Simulation summary

Formula, Space group, Theory, Remark, Formation energy [eV per atom]
Pb₂S₂Te₃Zn₃, R3m, DFT-HSE06, -, -0.49
TaNbVN3, P-6, optB88-vdW, doubtful: it includes the strain energy of another functional's geometry, -1.22